First-principles data

Formula, Symmetry, System, Theory, Remark, Result
Sc2Sr3O6, I4/mmm, (001)-oriented surface, band alignment in G0W0 (on r2SCAN's bands), about 0.5 eV more on a face of like energy, G0W0 ionization potential 5.90 eV; depth of the G0W0 conduction band minimum below the vacuum level at the most stable surface 1.21 eV
ZnEr2S4, Pnma, (101)-oriented surface, band alignment in G0W0 (on r2SCAN's bands), about 1.1 eV more on a face of like energy; 4f levels left out, G0W0 ionization potential 6.94 eV; G0W0 electron affinity 2.92 eV; G0W0 driving force for oxygen evolution at pH 7 1.68 eV
Zn2GeSe4, I-42m, (101)-oriented surface, band alignment in G0W0 (on r2SCAN's bands), -, G0W0 ionization potential 7.00 eV; G0W0 electron affinity 4.12 eV
MgB2C2, Pnnm, (001)-oriented surface, band alignment in G0W0 (on r2SCAN's bands), -, G0W0 ionization potential 5.51 eV; G0W0 electron affinity 3.15 eV